Calculated properties

VMnAl2, (110) film, about 12 Å thick, with In for the outermost Al | DFT-PBEsol (remark: doubtful) | electronic DOS in a window of about ±0.2 eV centered on the Fermi energy: 0.590 states/eV per atom | spin polarization ratio near the Fermi energy: -37.29 % | maximum atom-resolved spin moment: 1.993 μ_B
ZrAuCu (space group P-6m2) | MS1 | electronic DOS in a window of about ±0.2 eV centered on the Fermi energy: 0.578 states/eV per atom | average band velocity magnitude at E_F: 4.667 10⁵ m/s
Ti5Co7 (space group P-3m1), (10-10) surface, 4.1 Å film | DFT-PBEsol | electronic DOS in a window of about ±0.2 eV centered on the Fermi energy: 1.345 states/eV per atom | spin polarization ratio near the Fermi energy: -15.14 % | maximum atom-resolved spin moment: 0.854 μ_B
NiCu2Al2, thin (010)-oriented layer, thickness ≈ 7 Å, indexed as {001} in the underlying tetragonal cell, Sn substituted for the outermost Al | DFT (r2SCAN) (remark: doubtful) | electronic DOS in a window of about ±0.2 eV centered on the Fermi energy: 0.421 states/eV per atom
Ti5Mo (space group P-1), (001) surface, 6.6 Å film | optPBE-vdW | electronic DOS in a window of about ±0.2 eV centered on the Fermi energy: 1.936 states/eV per atom
MgAgCuIn (space group F-43m), (110) surface, 9.2 Å thick film | DFT-PBEsol (remark: doubtful) | electronic DOS in a window of about ±0.2 eV centered on the Fermi energy: 0.283 states/eV per atom
Sc4Ni2GaGe4 (space group C2/m), (110) surface, 7.6 Å thick film | HSE12s | electronic DOS in a window of about ±0.2 eV centered on the Fermi energy: 0.484 states/eV per atom
ZrTiAg, (101) film, about 10 Å thick, with Li for the outermost Ag | hybrid DFT (HSE06) | electronic DOS in a window of about ±0.2 eV centered on the Fermi energy: 0.474 states/eV per atom | spin polarization ratio near the Fermi energy: 31.66 % | maximum atom-resolved spin moment: 1.320 μ_B